Computed values

Mg2SiGeO6 (P1), -1.5% uniaxial strain along [001]; rigid-ion Morse (force field) (remark: doubtful: it relaxed to a cell whose proportions differ from the given one's by over 8%); strain energy per atom 1.100 meV/atom; σ (uniaxial, tension positive) -2.217 GPa